Calculated properties

DFT-r2SCAN gives an In atom (bonded to 5 O; to 6 O without the defect; 3.67 Å from the defect) at interstitial H (charge -1; as a hydroxyl; nearest metals Ga at 2.5 Å, Ga at 2.7 Å, In at 2.7 Å, Zn at 2.7 Å and Ga at 2.8 Å) in InGaZnO4 in the amorphous state (remark: not checked against measurements; a learned potential made the glass; it may ionize in a larger cell; metals trap two of the electrons, and in HSE06 such forms are almost never as stable as charge +1; includes a lasting rearrangement of the glass; without the cell's charged background, about 0.2 eV higher per unit of positive charge; with the core hole its sign may differ) an initial-state In 1s core-level shift (CLS) from the mean In binding energy in the defect-free film of 0.01 eV and a ΔEB(In 1s, initial state) with respect to the same site in the defect-free cell of 0.22 eV.